DFT results

HSEsol run on portlandite calcium hydroxide finished: computed bandgap = 5.97 eV